Calculated properties

Task: estimate the r2SCAN+rVV10 result for OH on the unpassivated, Ti-terminated (111) surface of TiN (adsorbed as the whole molecule, 1.08 per square nanometre) (remark: this method missed its lab check; the slab's magnetism is unchecked; the slab's magnetism is probably much exaggerated; at best metastable, as a reacted form is lower in r2SCAN+rVV10).
Answer: adsorption energy (negative if bound) -5.68 eV

Q: What does RPBE//rev-vdW-DF2 give for CpH adsorbed on Al/Ir-terminated IrAl(110) (remark: the same calculation in rev-vdW-DF2 missed its lab check)?
A: The adsorption energy (negative if bound) is -0.84 eV and the formation energy (against CH4(g) and H2(g)) is 5.66 eV.

Q: What does r2SCAN molecular dynamics give for the Si PKA in cubic GeSi (F4̄3m) ([-1 -0.72 0.65] recoil in a 144-atom cell at 0 K, 4-fold Ge coordination, launched 11° from the vector to a bonded neighbour, initial line of flight passing 0.5 Å from the Ge atom 2.4 Å ahead) (remark: not checked against measurements)?
A: The energy stored in the relaxed damage (after a recoil of 20.6 eV) is 6.91 eV.

Q: What does r²SCAN give for a free-standing 1.15 nm thick (111) film of Al (Fm-3m) (5 atomic layers, with 7.3 Cl atoms/nm² adsorbed in an ordered layer on the top face)?
A: The density of states at the Fermi level (per atom of the conductor) is 0.363 states/(eV atom).

Task: estimate the B3LYP-D4/C-PCM with no outer waters result for [In(C₂H₄NO₂)(OH)(H₂O)₃]⁺ in aqueous solution (distorted octahedral, singlet, ligand bound by 1 amine N and 1 carboxyl O; ligand, in any protonation state: glycinate).
Answer: O-H bond length of the most positive H 0.973 Å, zero-point energy 408.9 kJ/mol and coordination number of In 6

Task: estimate the transition-state theory on rev-vdW-DF2//r2SCAN+rVV10 result for the reaction Hf(NMe2)4 → HfC8H24N4(H)* (in which the surface's O-H bond parts, with what it took from the surface in brackets; Hf(NMe2)4 = tetrakis(dimethylamido)hafnium) at a full inhibitor layer of ethanethiol (bound by EtSH + OH* → C2H5S* + H2O; 3.3 per nm²), less one molecule per cell, on OH-terminated amorphous HfO₂ (6.7 OH nm⁻²) (10 Pa gas pressure, 1.19 nm² cell) (remark: not checked against measurements; one patch of a glass that a learned potential made; the product can fall back, so it assumes a further step that takes 1 s; with estimated vibrations).
Answer: log10 of the net rate per site in s⁻¹, ignoring competing reactions (150 °C) -2.0, log10 of the net rate per site in s⁻¹, ignoring competing reactions (250 °C) -5.6 and log10 of the net rate per site in s⁻¹, ignoring competing reactions (350 °C) -8.1

Q: What does r2SCAN+rVV10//rev-vdW-DF2 give for the reaction SiN(CH3)2* + H* → HN(CH3)2* + Si* on Mo/Si-terminated tetragonal MoSi2(110) (remark: the same calculation in rev-vdW-DF2 missed its lab check)?
A: The activation barrier from the separately adsorbed reactants is 1.39 eV.

Task: estimate the ωB97M-V/C-PCM//B3LYP-D4 result for the aqueous oxidation of the Si-Ge bond of Si(SiH3)2(OH)-GeH3 (a cluster model of SiGe) by H2O2 (3 further explicit waters, etchant at 1 mol/L, multistep oxidation) (remark: this method missed its lab check; ωB97M-V's barriers for Ge and SiGe are far above those from measured etch rates).
Answer: Gibbs energy barrier at 25 °C (largest rise from the reactants or any minimum reached first) 89.0 kJ/mol and log10 of the Eyring rate per bond in s⁻¹ (25 °C, 1 mol/L of etchant) -2.8

Q: What does HSE give for chlorine incorporated on the nitrogen sublattice in monoclinic Al₇GaN₈ (Cm) (at the 4b lattice site of an ordered alloy, surrounded by 3 aluminum and 1 gallium atoms averaging 1.90 Å from the site)?
A: The emission width at 300 K (hole capture at charge +1) is 0.74 eV.

Q: What does r2SCAN+rVV10 give for rutile TiO2 with 1 Al for Ti and 1 F for O in 16 formula units (lowest arrangement found, stress-free, space group Cm) (remark: not checked against measurements)?
A: The effective coordination number of Al is 6, the largest displacement of Al from its ideal site is 0.06 Å, the largest displacement of O from its ideal site is 0.07 Å and the largest displacement of F from its ideal site is 0.10 Å.

Q: What does r2SCAN+rVV10 on rescaled rev-vdW-DF2 geometries give for O out-diffusion at the Rh(100) surface (least tightly bound of 6 adsorbed O per cell (10.4 per nm²), returning to its most stable surface site from its most stable site up to 2.15 Å below, with the others kept on the surface) (remark: not checked against measurements; the layer reconstructs the surface, and other reconstructions may be lower)?
A: The overall barrier (without zero-point energy) is 0.35 eV.

Task: estimate the r2SCAN + Boltzmann transport with a constant mean free path result for orthorhombic GaPdSc (Pnma) (geometry optimized at the r²SCAN level, axis convention b < a < c) (remark: this method missed its lab check; the bands' parts of the mean Hall coefficient nearly cancel, so unequal scattering could change even its sign; so anisotropic that a polycrystal's value can lie far from the mean).
Answer: apparent carrier density from the size of the mean Hall coefficient at 295 K 6.97 ×10²² cm⁻³ and Hall mobility at 295 K per nm of mean free path 0.679 cm²/(V s)